Computed values

* indium zinc oxide (amorphous, 2 In per 1 Zn), O atom (bonded to 3 In and 1 Zn; to 2 In and 1 Zn without the defect; 2.72 Å from the defect) at interstitial H (charge -1; as H on metal; nearest metals Zn at 1.6 Å, Zn at 1.7 Å, In at 2.9 Å, In at 3.3 Å and Zn at 3.6 Å): r2SCAN (remark: not checked against measurements; a learned potential made the glass; usually not the lowest form at this charge; includes a lasting rearrangement of the glass; without the cell's charged background, about 0.2 eV higher per unit of positive charge; with the core hole its sign may differ) initial-state O 1s core-level binding energy shift relative to the O average in the defect-free film 0.53 eV, O 1s binding energy shift in the initial-state approximation, relative to the same atom without the defect 0.57 eV
* amorphous Ga-Zn oxide (Ga:Zn = 5:1), O atom (bonded to 3 Ga; 2.43 Å from the defect) at an O vacancy holding one H (charge +1; as H on metal; the missing O was bonded to 3 Ga; nearest metals Ga at 1.7 Å, Ga at 2.3 Å, Ga at 2.5 Å, Ga at 2.9 Å and Ga at 3.3 Å): r2SCAN (remark: not checked against measurements; a learned potential made the glass; without the cell's charged background, about 0.2 eV higher per unit of positive charge; with the core hole its sign may differ) initial-state O 1s core-level binding energy shift relative to the O average in the defect-free film -0.34 eV, O 1s binding energy shift in the initial-state approximation, relative to the same atom without the defect 0.18 eV